Simulation summary

FeTiSnO6 (space group P-421m) by r2SCAN+U+rVV10 -> energy of the lowest non-ferromagnetic order relative to the ferromagnetic state -83.2 meV per magnetic atom
CuPdO2 (space group P2/m) by r2SCAN+U -> energy of the lowest non-ferromagnetic order relative to the ferromagnetic state -16 meV per magnetic atom
Au2RuO6 (space group C2/m) by DFT (r2SCAN) -> energy of the lowest non-ferromagnetic order relative to the ferromagnetic state -15 meV per magnetic atom
AuCr2SbO4 (space group R3) by r2SCAN+U+rVV10 -> energy of the lowest non-ferromagnetic order relative to the ferromagnetic state -53 meV per magnetic atom
V3Tc2O10 (space group P42/mnm) by r2SCAN+U -> energy of the lowest non-ferromagnetic order relative to the ferromagnetic state -9 meV per magnetic atom
Hf2Ti5 (space group R-3m) by DFT (r2SCAN) -> energy of the lowest non-ferromagnetic order relative to the ferromagnetic state -12 meV per magnetic atom
LiCa2Mn2P3 (space group Cmcm) by DFT (r2SCAN) -> energy of the lowest non-ferromagnetic order relative to the ferromagnetic state -375 meV per magnetic atom
BeV4O9 (space group P4/n) by r2SCAN+U -> energy of the lowest non-ferromagnetic order relative to the ferromagnetic state -34 meV per magnetic atom